Calculated properties

formula	symmetry	case	method	remark	result
amorphous In-Ga-Zn oxide (In:Ga:Zn = 2:3:1)	-	Ga atom (bonded to 4 O; 3.77 Å from the defect) at interstitial H (charge -1; as H on metal; nearest metals Ga at 1.7 Å, In at 2.2 Å, Ga at 2.8 Å, Zn at 2.9 Å and In at 3.0 Å)	r2SCAN	such values missed their lab check; a learned potential made the glass; usually not the lowest form at this charge; includes a lasting rearrangement of the glass	quadrupole coupling C_Q of ⁷¹Ga 17.7 MHz; field-gradient asymmetry η 0.29
Ir(111) (clean surface)	-	ordered monolayer of the alkyne C8H6 (R-C≡CH → RCC* + ½ H2, R = phenyl), 5.24 × 10¹⁴ molecules/cm², 2 per cell	optB88-vdW on rev-vdW-DF2 geometries	this kind of calculation missed its lab check; such changes were mostly too negative; noisy by about 0.05 eV	change in work function on coating -2.51 eV
1T-HfS2	P-3m1, No. 164	Ir at the Hf position	HSE06	-	distance from the Ir atom to its nearest neighbour, S (charge 0) 2.40 Å; displacement of the Ir atom from the lattice site (charge 0) 0.00 Å; distance from the Ir atom to its nearest neighbour, S (charge -1) 2.43 Å; displacement of the Ir atom from the lattice site (charge -1) 0.02 Å
supported Ir4 cluster on low-cristobalite SiO2(101) covered with OSiMe3 at 2.4 groups/nm² and OH at 2.4 groups/nm²	-	prior to any reaction with the substrate	PBEsol	the same calculation in r2SCAN+rVV10 missed its lab check; may include a change of the surface itself; an atom lies within the surface; another search's cluster is lower in this method; rests on an intact structure that is metastable against reacting with the surface; the flat form isn't level	energy of the heaped or upright form less the flat-lying form 0.56 eV
isolated Ir adatom at the A-type step (square microfacet) of Ni(111)	-	-	RPBE	-	distance to the nearest Ni atom (at the step's foot) 2.42 Å; Bader charge (at the step's foot) -0.38 e; magnitude of its Hirshfeld spin moment (at the step's foot) 1.29 μB
interstitial-type Cl defect near the boundary of non-crystalline Al2O3 on non-crystalline InGa3Zn2O8	-	1.3 Å into the amorphous InGa3Zn2O8 from interface 2, bonded to 1 Ga + 1 In + 1 Zn at charge +1, bonded to 1 Ga + 1 Zn at charge -1, Fermi level at the VBM of amorphous InGa3Zn2O8, against Cl2 molecules	HISS	one site in one model; includes a wider rearrangement of the stack; the defect moves or rebonds away from this site; not checked against measurements	formation energy (charge -1) 2.96 eV
interstitial O in the near-interface region of the Al2O3/GaN(0001) system	-	5.4 Å into the GaN from interface 2, the N face, (000-1), of GaN against Al2O3, bonded to 4 Ga at charge +2, bonded to 2 Ga + 1 N at charge 0, Fermi level at the VBM of GaN, against O2 molecules	r2SCAN	one site in one model; includes a wider rearrangement of the stack; the defect moves or rebonds away from this site; not checked against measurements	formation energy (charge +2) -0.29 eV; formation energy (charge +1) 0.58 eV
Al7BN8	Cm, No. 8	C at the B position, ordered alloy	HSE06	a further charge may be stable; this method missed its lab check	lowest stable charge -2 e
alpha-Al2O3	-	Ru at an interstitial site, charge +3, spin 1/2, about C1 symmetry, nucleus: O with 3 Al at 1.86 to 2.11 Å and 1 Ru at 1.93 Å, 1.93 Å from the atom with the most spin	HSE06	-	isotropic ¹⁷O hyperfine coupling a -4.93 MHz; axial ¹⁷O hyperfine coupling b (A∥ = a + 2b) -10.7 MHz; quadrupole coupling eQVzz/h of ¹⁷O -3.39 MHz; field-gradient asymmetry η 0.78; net spin on the atom (in its Voronoi cell) 0.058 electrons; net s spin on the atom (in its PAW sphere) 0.001 electrons
diamond (C)	-	Mg on a lattice site complexed with Be on a lattice site, charge -1, spin 1/2, about Cs symmetry, nucleus: C with 4 C at 1.53 to 1.55 Å, 2.37 Å from the atom with the most spin	r²SCAN on HSE06 geometries	-	net spin on the atom (in its Voronoi cell) 0.032 electrons
wurtzite AlN	P6_3mc, No. 186	Mn at the Al position, charge +2, spin 1, about C3v symmetry, nucleus: N with 1 Mn at 1.80 Å and 3 Al at 1.98 to 2.00 Å, 1.8 Å from the atom with the most spin, mean of 3 alike	PBEsol on HSE06 geometries	-	isotropic ¹⁴N hyperfine coupling a -1.73 MHz; axial ¹⁴N hyperfine coupling b (A∥ = a + 2b) -1.50 MHz; quadrupole coupling eQVzz/h of ¹⁴N 1.38 MHz; net spin on the atom (in its Voronoi cell) 0.022 electrons
Ta	P4_2/mnm, No. 136	S at an interstitial site, p(H2S) = p(H2) = 1 bar, assuming no compound formation	r2SCAN	not checked against measurements; beyond the dilute limit, so only a formal value	log10 of the solubility in S atoms per host atom (100 °C) 2.5; log10 of the solubility in S atoms per host atom (400 °C) -0.1; log10 of the solubility in S atoms per host atom (800 °C) -1.2
reaction NiCp(NO)* → Ni(NO)* + (Cp)* on Al/Ni-terminated NiAl(110) precovered with 10.7 H per nm²	-	periodic surface cell of 0.94 square nanometres	r²SCAN+rVV10//rev-vdW-DF2	the same calculation in rev-vdW-DF2 missed its lab check on clean surfaces' barriers; the barrier may be too high, as the path starts above the reactants' lowest state; the saddle has no imaginary mode on a rigid slab; the layer rearranges into a higher form than its reference, and a lower one may exist; the clean surface was searched harder than the layer	energy of the transition state less that on the clean surface, both relative to the gas 2.19 eV
beta-Si3N4	-	Ti at the Si position complexed with Mg at the Si position, charge -1, C1 symmetry, local vibrational mode: the 3rd highest of 4, mostly of atoms other than the defect's Mg, in a phonon gap	r2SCAN	its lab check passed, but had no case like this	harmonic wavenumber 791 cm-1; harmonic wavenumber (²⁶Mg in place of ²⁴Mg at the defect's Mg) 790 cm-1
vdW bilayer of In2S3 with α-In2Se3-type layers stacked AcBbA BcCaB and their four-coordinate sides in contact	-	εxx = εyy = +2%, atomic planes listed from the bottom, A/B/C for anions and a/b/c for cations	rev-vdW-DF2 with spin-orbit coupling	not checked against measurements; a layer's own planes slip at some shifts, so it may keep its form only by symmetry	valence band maximum relative to the vacuum above (at 0.35 of the way from Γ to M) -7.222 eV; share of the valence band maximum on layer 1 from the bottom 100 %; share of the valence band maximum on layer 2 from the bottom 0.00 %; conduction band minimum relative to the vacuum above (at Γ) -6.408 eV; share of the conduction band minimum on layer 1 from the bottom 46 %; share of the conduction band minimum on layer 2 from the bottom 54 %
amorphous indium zinc oxide with an atomic In:Zn ratio of 1:5	-	O atom (bonded to 1 In and 3 Zn at 1.93 to 2.32 Å), melt-quench model no. 6, without defects	HSE06 on r²SCAN geometries	such values missed their lab check; a learned potential made the glass	quadrupole coupling C_Q of ¹⁷O 2.05 MHz